First-principles data

With HSE06 at r2SCAN's lattice, we obtain for Al-site Ti complexed with Al-site Si in AlN (aluminum nitride) (charge +1, C1 symmetry, atom: the defect's Si, with 4 N as neighbours) an Einstein frequency along the stiffest axis (all other atoms fixed) of 577 cm-1.
With PBEsol, we obtain for N-site O complexed with B-site C in h-boron nitride (space group P6₃/mmc, hexagonal) (at the measured lattice, charge 0, Cs symmetry, atom: the defect's C, with 2 N as neighbours) an Einstein frequency along the stiffest axis (all other atoms fixed) of 907 cm-1.